α-cristobalite SiO2(101) with 4.9 single silanols per nm², reaction O-H* + SiMe3(NEt2) → O-SiMe2(NEt2)* + CH4 (first ligand exchange), 1.63 nm² cell | r2SCAN+rVV10 | d_Si-O (new bond, final state) 1.67 Å
Si(100)-(2×1) passivated with one H per dimer atom (two per dimer), etch step (*Si)2(*SiH)Si(OH) + H2O(g) + H2O(g) → (*Si)2Si(OH)2 + *SiH2 + H2O(g) (H2O breaking the Si-Si dimer bond, with a second H2O as the proton's relay), surface area of 1.18 nm² per cell | r2SCAN+rVV10 | bond distance of the new Si–O bond in the final state 1.65 Å | bond distance of the new Si–H bond in the final state 1.48 Å